First-principles data

- Au3 cluster on Ag(111), most stable structure located, not reacted with the substrate: RPBE (remark: the same calculation in r2SCAN+rVV10 missed its lab check) cluster binding energy per atom vs. separated adatoms on the surface (positive = bound) 0.07 eV, single-atom removal energy, referenced to an isolated adatom on the surface 0.20 eV, formation energy per atom relative to the bulk metal 0.26 eV, cluster binding energy per atom with respect to atoms in vacuum (> 0 if bound) 2.20 eV
- Rh_4 cluster supported on a MoS2 monolayer, most stable structure located, not reacted with the substrate: PBEsol (remark: the same calculation in r2SCAN+rVV10 missed its lab check) cluster binding energy per atom vs. separated adatoms on the surface (positive = bound) 0.68 eV, formation energy per atom relative to the bulk metal 2.14 eV, cluster binding energy per atom with respect to atoms in vacuum (> 0 if bound) 4.53 eV, fragmentation energy, N → 2 + 2 atoms, both fragments adsorbed 1.20 eV
- Cu5 cluster on Ta(110), most stable structure located, not reacted with the substrate: PBEsol (remark: the same calculation in r2SCAN+rVV10 missed its lab check) cluster binding energy per atom vs. separated adatoms on the surface (positive = bound) 0.13 eV, single-atom removal energy, referenced to an isolated adatom on the surface 0.19 eV, formation energy per atom relative to the bulk metal -0.05 eV, cluster binding energy per atom with respect to atoms in vacuum (> 0 if bound) 4.12 eV, fragmentation energy, N → 3 + 2 atoms, both fragments adsorbed 0.21 eV
- a 5-atom In cluster on Si(111), with one H on each top Si atom, lowest form found, unreacted with the surface: rev-vdW-DF2 (remark: the same calculation in r2SCAN+rVV10 missed its lab check; a larger cell may hold a lower, longer shape; rests on an intact structure that is metastable against reacting with the surface) cluster binding energy per atom vs. separated adatoms on the surface (positive = bound) 0.72 eV, single-atom removal energy, referenced to an isolated adatom on the surface 0.96 eV, cluster binding energy per atom with respect to atoms in vacuum (> 0 if bound) 1.51 eV, fragmentation energy, N → 3 + 2 atoms, both fragments adsorbed 1.93 eV
- clean TiN(100) surface with an adsorbed Rh_6 cluster, most stable structure located, not reacted with the substrate: PBEsol (remark: the same calculation in r2SCAN+rVV10 missed its lab check; a larger cell may hold a lower, longer shape) cluster binding energy per atom vs. separated adatoms on the surface (positive = bound) 0.87 eV, single-atom removal energy, referenced to an isolated adatom on the surface 0.88 eV, formation energy per atom relative to the bulk metal 1.28 eV, cluster binding energy per atom with respect to atoms in vacuum (> 0 if bound) 5.40 eV, fragmentation energy, N → 4 + 2 atoms, both fragments adsorbed 1.93 eV, fragmentation energy, N → 3 + 3 atoms, both fragments adsorbed 1.98 eV
- a 5-atom Ni cluster on bare monoclinic HfO2(-111), lowest form found, unreacted with the surface: PBEsol (remark: the same calculation in r2SCAN+rVV10 missed its lab check; rests on an intact structure that is metastable against reacting with the surface) cluster binding energy per atom vs. separated adatoms on the surface (positive = bound) 1.51 eV, single-atom removal energy, referenced to an isolated adatom on the surface 2.20 eV
- 2-atom Bi cluster on bare NiSi(010), in the setting Pnma, whose b is the shortest axis, energetically lowest form found, including reactive binding to the surface: r2SCAN+rVV10 (remark: this method missed its lab check; may include a change of the surface itself; it reacts with the surface, and a lower structure may well be missing; the thin slab distorts; the surface is metastable, as it has a lower form) cluster binding energy per atom vs. separated adatoms on the surface (positive = bound) 0.05 eV, cluster binding energy per atom with respect to atoms in vacuum (> 0 if bound) 3.52 eV
- a 3-atom Pd cluster on monolayer h-BN, lowest form found, unreacted with the surface: PBEsol (remark: the same calculation in r2SCAN+rVV10 missed its lab check) cluster binding energy per atom vs. separated adatoms on the surface (positive = bound) 0.60 eV, single-atom removal energy, referenced to an isolated adatom on the surface 1.25 eV, formation energy per atom relative to the bulk metal 2.49 eV, cluster binding energy per atom with respect to atoms in vacuum (> 0 if bound) 1.95 eV
- a 4-atom W cluster on Al(111), lowest form found, unreacted with the surface: PBEsol (remark: the same calculation in r2SCAN+rVV10 missed its lab check; rests on an intact structure that is metastable against reacting with the surface) cluster binding energy per atom vs. separated adatoms on the surface (positive = bound) 1.94 eV, single-atom removal energy, referenced to an isolated adatom on the surface 2.39 eV, formation energy per atom relative to the bulk metal 2.54 eV, cluster binding energy per atom with respect to atoms in vacuum (> 0 if bound) 6.60 eV
- clean GaN(10-10) surface with an adsorbed Rh_4 cluster, most stable structure located, not reacted with the substrate: PBEsol (remark: the same calculation in r2SCAN+rVV10 missed its lab check; a larger cell may hold a lower, longer shape) cluster binding energy per atom vs. separated adatoms on the surface (positive = bound) 1.01 eV, single-atom removal energy, referenced to an isolated adatom on the surface 1.32 eV, formation energy per atom relative to the bulk metal 1.90 eV, cluster binding energy per atom with respect to atoms in vacuum (> 0 if bound) 4.77 eV, fragmentation energy, N → 2 + 2 atoms, both fragments adsorbed 1.00 eV
- Mg_4 cluster on the clean α-Al2O3(0001) surface, most stable structure located, not reacted with the substrate: rev-vdW-DF2 (remark: the same calculation in r2SCAN+rVV10 missed its lab check; the flat form isn't level) cluster binding energy per atom vs. separated adatoms on the surface (positive = bound) 0.20 eV, single-atom removal energy, referenced to an isolated adatom on the surface -0.08 eV, formation energy per atom relative to the bulk metal -0.06 eV, cluster binding energy per atom with respect to atoms in vacuum (> 0 if bound) 1.43 eV, fragmentation energy, N → 2 + 2 atoms, both fragments adsorbed 1.08 eV
- Pt2 cluster on Ru(0001), most stable structure located, not reacted with the substrate: r2SCAN+rVV10 (remark: this method missed its lab check) cluster binding energy per atom vs. separated adatoms on the surface (positive = bound) 0.12 eV, single-atom removal energy, referenced to an isolated adatom on the surface 0.24 eV, formation energy per atom relative to the bulk metal 0.41 eV, cluster binding energy per atom with respect to atoms in vacuum (> 0 if bound) 5.70 eV
- 2-atom nickel cluster adsorbed on θ-TaN(0001) whose next N sites are all filled by NH, most stable structure located, not reacted with the substrate: RPBE (remark: the same calculation in r2SCAN+rVV10 missed its lab check; rests on an intact structure that is metastable against reacting with the surface; an idealized termination) cluster binding energy per atom vs. separated adatoms on the surface (positive = bound) 0.09 eV, single-atom removal energy, referenced to an isolated adatom on the surface 0.17 eV, formation energy per atom relative to the bulk metal 2.32 eV, cluster binding energy per atom with respect to atoms in vacuum (> 0 if bound) 1.81 eV
- Ta_2 cluster supported on a WS2 monolayer, most stable structure located, not reacted with the substrate: PBEsol (remark: the same calculation in r2SCAN+rVV10 missed its lab check; a much lower form may have been missed; rests on an intact structure that is metastable against reacting with the surface) cluster binding energy per atom vs. separated adatoms on the surface (positive = bound) 1.42 eV, single-atom removal energy, referenced to an isolated adatom on the surface 2.83 eV, formation energy per atom relative to the bulk metal 4.73 eV, cluster binding energy per atom with respect to atoms in vacuum (> 0 if bound) 4.20 eV
- 2-atom Pt nucleus on Pt(111) (homoepitaxy), most stable structure located, not reacted with the substrate: PBEsol (remark: the same calculation in r2SCAN+rVV10 missed its lab check) cluster binding energy per atom vs. separated adatoms on the surface (positive = bound) 0.21 eV, single-atom removal energy, referenced to an isolated adatom on the surface 0.43 eV, formation energy per atom relative to the bulk metal 1.21 eV
- Ir_4 cluster supported on a MoSe2 monolayer, most stable structure located, not reacted with the substrate: rev-vdW-DF2 (remark: the same calculation in r2SCAN+rVV10 missed its lab check; rests on an intact structure that is metastable against reacting with the surface) cluster binding energy per atom vs. separated adatoms on the surface (positive = bound) 1.35 eV, single-atom removal energy, referenced to an isolated adatom on the surface 2.16 eV, fragmentation energy, N → 2 + 2 atoms, both fragments adsorbed 3.79 eV
- 6-atom Rh nucleus on Rh(111) (homoepitaxy), most stable structure located, not reacted with the substrate: RPBE (remark: the same calculation in r2SCAN+rVV10 missed its lab check; its magnetic state differs between methods) cluster binding energy per atom vs. separated adatoms on the surface (positive = bound) 0.70 eV, single-atom removal energy, referenced to an isolated adatom on the surface 1.10 eV, formation energy per atom relative to the bulk metal 0.65 eV, cluster binding energy per atom with respect to atoms in vacuum (> 0 if bound) 4.34 eV, fragmentation energy, N → 4 + 2 atoms, both fragments adsorbed 1.51 eV, fragmentation energy, N → 3 + 3 atoms, both fragments adsorbed 1.42 eV
- aluminum cluster containing 2 atoms on alpha-cristobalite SiO2(101), single silanol density 4.9 per nm², most stable structure located, not reacted with the substrate: HSE06+D3(BJ)//r2SCAN+rVV10 (remark: the same calculation in r2SCAN+rVV10 missed its lab check) cluster binding energy per atom vs. separated adatoms on the surface (positive = bound) 0.50 eV, single-atom removal energy, referenced to an isolated adatom on the surface 1.00 eV, cluster binding energy per atom with respect to atoms in vacuum (> 0 if bound) 1.33 eV
- Au_5/β-Si3N4(0001) (bare surface), most stable structure located, not reacted with the substrate: r2SCAN+rVV10 (remark: this method missed its lab check; the surface is metastable, as it has a lower form) cluster binding energy per atom vs. separated adatoms on the surface (positive = bound) 0.61 eV, single-atom removal energy, referenced to an isolated adatom on the surface 0.60 eV, formation energy per atom relative to the bulk metal 0.42 eV, cluster binding energy per atom with respect to atoms in vacuum (> 0 if bound) 3.40 eV, fragmentation energy, N → 3 + 2 atoms, both fragments adsorbed 0.19 eV
- clean ZrN(100) surface with an adsorbed Al_3 cluster, most stable structure located, not reacted with the substrate: r2SCAN+rVV10 (remark: this method missed its lab check) cluster binding energy per atom vs. separated adatoms on the surface (positive = bound) 0.18 eV, single-atom removal energy, referenced to an isolated adatom on the surface 0.13 eV, formation energy per atom relative to the bulk metal 0.00 eV, cluster binding energy per atom with respect to atoms in vacuum (> 0 if bound) 3.74 eV
- clean RuAl(110) surface with an adsorbed Rh_2 cluster, most stable structure located, not reacted with the substrate: RPBE (remark: the same calculation in r2SCAN+rVV10 missed its lab check) cluster binding energy per atom vs. separated adatoms on the surface (positive = bound) 0.14 eV, single-atom removal energy, referenced to an isolated adatom on the surface 0.28 eV, formation energy per atom relative to the bulk metal 0.51 eV, cluster binding energy per atom with respect to atoms in vacuum (> 0 if bound) 4.47 eV
- Pd2 cluster on Co(0001), most stable structure located, not reacted with the substrate: r2SCAN+rVV10 (remark: this method missed its lab check) cluster binding energy per atom vs. separated adatoms on the surface (positive = bound) 0.16 eV, single-atom removal energy, referenced to an isolated adatom on the surface 0.32 eV, cluster binding energy per atom with respect to atoms in vacuum (> 0 if bound) 4.05 eV
- Sn4 cluster on Cu(111), most stable structure located, not reacted with the substrate: PBEsol (remark: the same calculation in r2SCAN+rVV10 missed its lab check; a larger cell may hold a lower, longer shape) cluster binding energy per atom vs. separated adatoms on the surface (positive = bound) 0.38 eV, single-atom removal energy, referenced to an isolated adatom on the surface 0.61 eV, fragmentation energy, N → 2 + 2 atoms, both fragments adsorbed 0.76 eV
- clean GaAs(110) surface with an adsorbed Cu_4 cluster, most stable structure located, not reacted with the substrate: r2SCAN+rVV10 (remark: this method missed its lab check; an atom lies within the surface; rests on an intact structure that is metastable against reacting with the surface) cluster binding energy per atom vs. separated adatoms on the surface (positive = bound) 0.68 eV, single-atom removal energy, referenced to an isolated adatom on the surface 1.22 eV, formation energy per atom relative to the bulk metal 0.98 eV, cluster binding energy per atom with respect to atoms in vacuum (> 0 if bound) 3.15 eV, fragmentation energy, N → 2 + 2 atoms, both fragments adsorbed 0.46 eV